compound & symmetry & method & remark & result \\
\hline
GeMnNi$_{2}$ & P4/mmm, tetragonal & DFT-r2SCAN & - & shear modulus 70.4 GPa; Young's modulus 185 GPa; Poisson ratio 0.31; density 8.40 g/cm³; hydrostatic bulk modulus 162 GPa; universal anisotropy index 1.2 \\
AsHfSb & P4/nmm, tetragonal & DFT-r2SCAN & metallic, and in good metals electrons carry most of the heat & bulk over shear modulus 2.14; longitudinal sound speed 4.19 km/s; transverse sound speed 2.25 km/s; mean sound speed 2.51 km/s; Debye temperature 270 K; minimum lattice thermal conductivity 0.63 W/(m K) \\
Ag$_{2}$AuCu & I4/mmm, tetragonal & DFT-r2SCAN & - & interband ε2 (3 eV) 5.1; interband ε2 (5 eV) 4.4 \\
PtNiLaSb2 & P4/nmm, #129 & DFT-r2SCAN & - & computed band gap 0.0 eV \\
Ag$_{4}$InSr$_{2}$Zn$_{3}$ & P-4m2, tetragonal & DFT-r2SCAN & - & resistivity times mean free path along worst axis 21.2 ×10⁻¹⁶ Ω m² \\
BaNiP$_{2}$V & I-4m2, tetragonal & DFT-r2SCAN & - & formation energy -1.0 eV per atom \\
Ta$_{7}$Te$_{12}$ & C2/m, monoclinic & r²SCAN+rVV10 & - & volume 26 Å³ per atom \\
CaLiN & Pnma, orthorhombic & DFT-r2SCAN & - & quadrupole coupling size (Ca) 3.22 MHz; highest NQR line (Ca) 0.687 MHz; field gradient Vzz (N) 1.14 ×10²¹ V/m²; field gradient's asymmetry (N) 0.33; quadrupole coupling size (N) 0.563 MHz; highest NQR line (N) 0.468 MHz \\